1. trigonal In5BN3P3 in P3m1, #156, Mg atom occupying an In lattice site (site 4 of 5), Mg doping level: 20%: HSE06 DOS near EF (about ±0.4 eV) 0.211 states/eV per atom
2. monoclinic In2B2As3Sb in Cm, #8, neutral In on the Sb site, 48-atom host supercell: WC DOS near EF (about ±0.4 eV) 0.139 states/eV per atom